Calculated properties

Task: estimate the r2SCAN+rVV10 with HSE06 band edges result for Pnma CaTiO3(010) on F-43m AlP(100), fit 2.
Answer: E_v(CaTiO3) - E_v(AlP) -2.71 eV and E_c(CaTiO3) - E_c(AlP) -1.05 eV